r²SCAN molecular dynamics gives the recoil ejection of Zn(SH) from the surface of zinc-blende ZnS(110), with one H2S for each top Zn, a third of them split into SH and H (one run with Zn(SH) recoiling as a unit at an initial 10.83 eV along the outward normal, bound to the surface by 3 Zn–S bonds, its Zn starting 2.71 Å below the uppermost atom, 1.22 nm² supercell at 0 K) a height gain of the Zn(SH) after 275.52 fs of 6.52 Å.